Calculated properties

At the PBEsol level, BaMg4Si3 (space group P4/mmm, tetragonal) (r2SCAN structure) shows an average carrier speed at the Fermi level of 4.54 ×10⁵ m/s.
At the transition-state theory on HSE06-D3(BJ)//r2SCAN+rVV10 with a ωB97M-V cluster correction level, the reaction Si-H* + AlMe3 → Si-AlMe2* + CH4 (ligand exchange on a hydrogen-ended surface) on Si(111) slab whose topmost Si atoms each carry one H (1.15 nm² cell) (remark: not checked against measurements) shows a log10 of the first-order rate constant in s⁻¹ for barrier crossing from the adsorbed state at 300 °C of -0.1 and a log10 of the first-order rate constant in s⁻¹ for barrier crossing from the adsorbed state at 400 °C of 1.6.
At the PBEsol ΔSCF on r2SCAN+rVV10 geometries level, a C atom (bonded to 2 O and C) of intact adsorbed acetic acid on OH-terminated amorphous InGaZnO4 (6.9 OH nm⁻²) (coverage 0.86 per nm²) (remark: not checked against measurements; one small patch, and a learned potential made the glass; the surface is metastable, as it has a lower form; less sure, as electrons probably drifted into a level that the hole pulls down) shows a C 1s CLS vs. the C site with 2 O and one C as bonded neighbors in gas-phase AcOH of -1.33 eV.
At the optB88-vdW//rev-vdW-DF2 level, the reaction Al(C2H5)(Cp)* → Al(C2H5)* + (Cp)* on Al/Ni-terminated NiAl(110) (remark: the same calculation in rev-vdW-DF2 missed its lab check; no saddle was found on the path) shows a barrier along the proposed path, relative to the adsorbed reactant of 0.32 eV.
According to r2SCAN + T-matrix and Boltzmann transport, the Zr vacancy in monoclinic ZrO2 (charge -4, no free-carrier scattering, 1e20 defects/cm³, averaged over directions) (remark: this method missed its lab check on dopants that give free carriers; the defect's scattering is probably a little low; the change in the bonds probably reaches beyond the atoms calculated; the host's anharmonic force constants fit less well than usual; a lower structure may have been missed; this charge state may not be the stable one) has a relative reduction in κph (300 K) of 34 % and an additional thermal resistivity at 300 K of 47 m K/kW.
At the PBE0-D3(BJ)//ωB97X-D3(BJ) level, gaseous GaBrI (name: bromoiodogallium) (remark: not checked against measurements) shows a vertical ionisation energy (VIE) of 8.52 eV, an adiabatic ionisation potential (AIP) of 7.63 eV and an adiabatic electron affinity (EA_a) of 3.05 eV.
At the transition-state theory on r2SCAN+rVV10 level, the etch step *Rh + *Br → RhBr(g) (the Rh is an adatom, and takes Br from the terrace) on Rh(111) with 1.0 Br per nm² on its terrace (0.99 nm² cell) (remark: not checked against measurements; r2SCAN+rVV10's magnetism here may be an artefact; the products lie above the transition state) shows a log10 k_forward (s⁻¹) from the initial state, 25 °C of 9.4, a log10 k_forward (s⁻¹) from the initial state, 250 °C of 10.8 and a log10 k_forward (s⁻¹) from the initial state, 600 °C of 11.5.
According to dielectric-dependent range-separated hybrid r2SCAN, selenium adatom on free-standing single-layer 1T-PtSe2 (remark: depends on the cell's size; a charge is only barely stable; such values missed their lab check) has a (−1/0) level relative to the valence band maximum of 2.42 eV, a (−1/0) level's depth below the conduction band minimum of 0.06 eV and an ε(0/-1) vs. vacuum of -4.03 eV.
According to B2GP-PLYP-D3(BJ)//ωB97X-D3(BJ), the dipolar dissociation (DD) channel e⁻ + RuFCl → F⁻ + [RuCl]⁺ + e⁻ (gas phase) (remark: not checked against measurements) has a reaction threshold energy from thermochemistry at 0 K of 9.65 eV.
At the r2SCAN+rVV10//rev-vdW-DF2 level, the reaction C2H2* → 2 CH* on Mo(110) (remark: the same calculation in rev-vdW-DF2 missed its lab check) shows an activation barrier relative to the adsorbed reactant of 1.07 eV and a transition-state level on the energy profile, with the gas-phase reactant as zero of -3.40 eV.
At the r2SCAN ΔSCF on r2SCAN+rVV10 geometries level, an O atom (in C8H11O2Si; bonded to C and Si; accepting an H bond from O) of the adsorbed product of the step O-H* + SiPh(OMe)3 → O-SiPh(OMe)2* + MeOH on OH-terminated amorphous SiO2 (4.1 OH nm⁻²) (coverage 0.69 per nm²) (remark: its lab check passed, but had no case like this; one small patch, and a learned potential made the glass; the surface is metastable, as it has a lower form; the product may have lower forms) shows an O 1s binding energy (referenced to the vacuum level of the adsorbate-free surface, calibrated to one measured line) of 538.39 eV, an oxygen 1s core-electron binding energy shift (ΔCEBE) from the same level in the substrate of 0.19 eV, an initial-state contribution to the O 1s core-level shift relative to the substrate peak of 0.15 eV and a ΔBE_final(O 1s) vs. substrate peak of 0.04 eV.
According to scalar-relativistic r2SCAN, the Al + Se system (two neutral atoms in free space) (lowest electronic state found, relative to the separate atoms) (remark: not checked against measurements) has an E_int at R = 0.2 Å of 8426.8 eV, an E_int at R = 0.25 Å of 5278.5 eV, an E_int at R = 0.3 Å of 3446.3 eV, an E_int at R = 0.35 Å of 2333.0 eV, an E_int at R = 0.4 Å of 1641.7 eV and an E_int at R = 0.45 Å of 1198.2 eV.
At the B2GP-PLYP-D3(BJ)//ωB97X-D3(BJ) level, the gas-phase dissociative electron attachment e⁻ + HfMe(NMe2) → HfMe⁻ + NMe2 (remark: not checked against measurements; the spin-orbit correction may lower a closed shell slightly too much) shows a reaction threshold energy from thermochemistry at 0 K of 4.09 eV.
According to PBEsol, ZrRhGa (space group P-62m, hexagonal) (r2SCAN structure) has a Sharvin conductance per unit area through the (0001) plane of 0.560 ×10¹⁵ S/m², a Sharvin conductance per unit area through the (10-10) plane of 0.311 ×10¹⁵ S/m², a Sharvin conductance per unit area through the (11-20) plane of 0.315 ×10¹⁵ S/m² and a Sharvin conductance per unit area through the (10-11) plane of 0.519 ×10¹⁵ S/m².
According to LC-ωPBE-D3(BJ)/SMD//B3LYP-D4 with no outer waters, the reaction [Si(OH)4] + H4SiO4 ⇌ [Si(H3SiO4)(OH)3] + H2O in aqueous solution (ligand, in any protonation state: silicate) (remark: not checked against measurements, and ωB97M-V/SMD's mean absolute error on binding constants is 8.1 log units) has a common logarithm of the reaction equilibrium constant at 25 °C of 0.9.
According to r2SCAN + T-matrix and Boltzmann transport, a H_{i} center in alpha-Al2O3 (charge -1, no free-carrier scattering, averaged over directions) (remark: this method missed its lab check on dopants that give free carriers; the defect's scattering is probably a little low) has a phonon thermal conductivity at 300 K and a defect density of 1 × 10¹⁷ cm⁻³ of 39.5 W/(m·K), a lattice thermal conductivity at 300 K for a defect concentration of 1 × 10¹⁸ cm⁻³ of 39.4 W/(m·K), a lattice heat conductivity for 1 × 10¹⁹ defects per cubic centimeter at 300 K of 38.8 W/(m·K), a 300 K lattice thermal conductivity at a defect density of 1E20 cm-3 of 33.8 W/(m·K) and a lattice thermal conductivity at 300 K for a defect concentration of 1 × 10²¹ cm⁻³ of 20.3 W/(m·K).
At the rev-vdW-DF2//r2SCAN+rVV10 level, the reaction O-H* + MoO2Br2 → O-MoO2Br* + HBr on Cu2O(100) surface bearing 5.6 bridging OH groups per nm², representing the native oxide of copper (1.43 nm² cell) (remark: not checked against measurements) shows a reaction energy before product desorption, relative to the separated reactants of -0.76 eV, a reaction energy including product desorption, relative to the separated reactants of -0.36 eV and a desorption energy of the gaseous by-product of 0.39 eV.
According to r2SCAN ΔSCF on r2SCAN+rVV10 geometries, a C atom (in CO2; bonded to 2 O, and to Ge of the surface) of reacted CO2 (inserted into a surface Ge-Si bond) on Si0.5Ge0.5(100) surface with OH bound to the Si atom and H to the Ge atom of each dimer, on alternating sides of the row (coverage 0.82 per nm²) (remark: not checked against measurements; one random arrangement of the alloy; other products may be lower; less sure, as electrons probably drifted into a level that the hole pulls down) has a ΔEB(C 1s) relative to C bound to 2 O in CO2(g) of -5.76 eV and a final-state relaxation contribution to the C 1s chemical shift from carbon bonded to 2 oxygen atoms in the free CO2 molecule of -4.52 eV.
At the transition-state theory with Eckart tunneling on ωB97M-V//ωB97X-D3(BJ) level, the gas-phase formation of Zn(SiHCl2)(C2H5) and C2H6 from Zn(C2H5)2 and SiH2Cl2 by silylation (remark: not checked against measurements) shows a log10 of the reaction efficiency k/k_coll at 100 °C in the high-pressure limit of -26.2, a log10 of the reaction efficiency k/k_coll at 200 °C in the high-pressure limit of -22.0, a log10 of the reaction efficiency k/k_coll at 300 °C in the high-pressure limit of -19.2 and a log10 of the reaction efficiency k/k_coll at 400 °C in the high-pressure limit of -17.2.
At the r2SCAN-D4//PBE0-D3(BJ) level, the gas-phase reaction Se(SH)2 → Se(SH) + SH (remark: not checked against measurements) shows a BDE_298 of 211.2 kJ/mol.
According to r²SCAN, polar orthorhombic (Pca21) Hf0.5Zr0.5O2 with Lu on 12.5% of the cation sites and compensating vacancies on 3.12% of the O sites (stress-free, one quasi-random Hf14Zr14Lu4O62 cell, uniform polarization reversal through the tetragonal structure) (remark: not checked against measurements) has a ΔEsw (switching barrier) of 29.0 meV per formula unit, an energy difference between the reversed and initial states at fixed dopant positions of 26.1 meV per formula unit and a half the switched polarization along c of 36.9 μC cm⁻².
According to PBEsol on r2SCAN+rVV10 geometries, TiO2:Al (rutile, 2 Al_Ti + 1 V_O in 16 f.u.) (lowest arrangement found, (110) film strained 50% of the way to the lattice of MoO2, space group Cm, the ideal rutile cell's axes a ≤ b) (remark: not checked against measurements; the rutile cell can't hold a distortion that may lower it; for one orientation of the dopants) has an average Born effective charge of Al along the a axis of 3.88 e, an avg. Al Born effective charge (BEC, bb component) of 3.88 e, a ⟨Z*cc⟩ of Al of 3.50 e, an average Born effective charge of Ti along the a axis of 5.30 e, an avg. Ti Born effective charge (BEC, bb component) of 5.30 e and a ⟨Z*cc⟩ of Ti of 7.09 e.
According to HSE06, a self-trapped hole center in the peroxide configuration (q = +2) in amorphous In-Ga-Zn oxide (5:1:3 cation ratio) (on atoms within a few Å of an O site at the top of the valence band, originally bonded to Zn at 1.90 Å, Zn at 1.94 Å, Zn at 1.95 Å, In at 2.64 Å) (remark: a learned potential made the glass; not checked against measurements, and a related check on crystals missed; a single hole may be bound too weakly; one site in one model) has a correlation energy U of -0.42 eV.
At the ωB97M(2)//PBE0-D3(BJ) level, gaseous AlCl3 (10 Pa in 100 Pa of N2) (remark: not checked against measurements) shows a log10 of the equilibrium fraction of formula units present as monomers at 100 °C of -2.7, a log10 of the equilibrium fraction of formula units present as monomers at 200 °C of -0.8, a log10 of the equilibrium fraction of formula units present as monomers at 300 °C of 0.0 and a log10 of the equilibrium fraction of formula units present as monomers at 400 °C of 0.0.
At the ωB97M-V//ωB97X-D3(BJ) level, the gas-phase dissociation AlMe3(PMe3)⁺ → AlMe3⁺ + PMe3 (remark: not checked against measurements) shows a D(0 K) of 2.03 eV.
At the scalar-relativistic ωB97M-V level, the C + K system (two neutral atoms in free space) (lowest electronic state found, relative to the separate atoms) (remark: not checked against measurements) shows an E_int at R = 0.35 Å of 791.2 eV, an E_int at R = 0.4 Å of 570.2 eV, an E_int at R = 0.45 Å of 426.2 eV, an E_int at R = 0.5 Å of 328.6 eV, an E_int at R = 0.6 Å of 203.7 eV and an E_int at R = 0.7 Å of 123.2 eV.
According to DD-PBE0 on HSE06 geometries, a vacancy of O next to interstitial H in HfSiO4 (space group I41/amd) (charge 0, spin 1/2, about Cs symmetry, nucleus: Hf with 7 O at 2.12 to 2.25 Å, with the most spin) (remark: this charge is never the stable one) has a N↑ − N↓ in the atom's Voronoi cell of 0.305 electrons.
According to r2SCAN ΔSCF, an Y_{Zr} center in HfZrO4 (space group Pc, monoclinic) (polar orthorhombic phase, Hf and Zr in alternate (001) planes, charge -1, atom: Y with 7 O at 2.15 to 2.35 Å, part of the defect) (remark: such values missed their lab check, which had only other elements) has a ΔEB(Y 3d) relative to Y_Hf (q = -1) of 0.02 eV, an initial-state contribution to the Y 3d core-level shift relative to substitutional Y on the Hf site in charge state -1 of 0.01 eV and an Y 3d XPS shift due to final-state effects (referenced to yttrium substituting for hafnium in the -1 charge state) of 0.01 eV.
According to transition-state theory on ωB97M(2)//PBE0-D3(BJ), the gas-phase reaction Be(OiPr)2 → Be(OH)(OiPr) + propene (remark: not checked against measurements) has a common logarithm of the unimolecular rate coefficient in the high-pressure limit (s⁻¹), 200 °C of -15.9, a common logarithm of the unimolecular rate coefficient in the high-pressure limit (s⁻¹), 300 °C of -10.7 and a common logarithm of the unimolecular rate coefficient in the high-pressure limit (s⁻¹), 400 °C of -7.1.
At the rev-vdW-DF2//r2SCAN+rVV10 level, the reaction Zn(en)* + 2 Cl* → Zn vacancy + ZnCl2(en)(g) (en = ethylenediamine) at a top Zn atom (originally bonded to 4 Cl) on (100) surface of δ-ZnCl2 (1.82 nm² cell) (remark: not checked against measurements) shows a desorption energy of the volatile etch product of 1.92 eV.
At the LDA level, polar orthorhombic (Pca21) HfO2 with Al on 6.25% of the cation sites and compensating vacancies on 1.56% of the O sites, with the dopants filling adjacent cation planes in turn, normal to the polar phase's c axis (stress-free, Hf30Al2O63 cell, single domain, axis 1 the long one and 3 along the polarization as counted from fluorite) (remark: not checked against measurements) shows an elastic stiffness constant C44 of 84 GPa, an elastic stiffness constant C55 of 85 GPa and an elastic stiffness constant C66 of 130 GPa.
According to r2SCAN+rVV10, the reaction MoOCl3* + H2 → MoHCl3(OH)* (with further changes of bonds) on a-HfO2 (6.7 OH/nm²) after dissociative adsorption of MoOCl4 into MoOCl3* and Cl* (1.19 nm² cell) (remark: one patch of a glass that a learned potential made; other bonds change too; the precursor's own reaction is doubtful; the reference surface relaxed to a lower form) has a dTS(H–O) of the bond formed in the reaction of 1.19 Å, a dTS(Mo–H) of the bond formed in the reaction of 1.89 Å, an interatomic H–H distance at the TS for a bond that breaks of 1.11 Å and a lower bound on the imaginary frequency of the transition state of 1550 1/cm.